Calculated properties

We ran DFT-PBEsol on an iridium atom occupying a platinum lattice site in a sheet of PtSe<sub>4</sub> (substitution level 1/4) and found that its vacuum work function is 5.08 eV.

We ran SevenNet-0 (machine-learned potential) on NaHF<sub>2</sub>(001) in Pnnm (film 5.2 angstroms in thickness) and found that its E<sub>surf</sub> is 0.32 J m⁻².

When a neutral calcium vacancy defect in BaCaZnSe<sub>3</sub> in Cmcm (periodic cell with 36 atoms) is calculated with DFT (LDA) (remark: doubtful: the moment doesn't fit the electron count, so bands are partly filled on this k-mesh), the net magnetic moment of the simulation cell (spin only) is 1 μ_B and the maximum spin magnetic moment on a single atom is 0.167 μ_B.

We ran hybrid DFT (HSE06) on Ba<sub>2</sub>Sn<sub>2</sub>S<sub>3</sub>O<sub>3</sub> in Fmmm and found that its calculated band gap E<sub>g</sub> is 0.00 eV.